DFT results

ScVAs2Br2 (Pm) (+1.5% uniaxial strain along [010]) was studied in PBE+D3(BJ), where its cell volume per atom equals 23.0 A^3/atom.
B$_2$AsSb (P$\bar{4}$m2) (+2% biaxial strain in the (001) plane, other dimensions held) was studied in MACE-MPA-0+D3(BJ) (machine-learned potential) (remark: without LO-TO splitting), where its maximum zone-center phonon frequency (no LO-TO splitting) equals 476 cm⁻¹.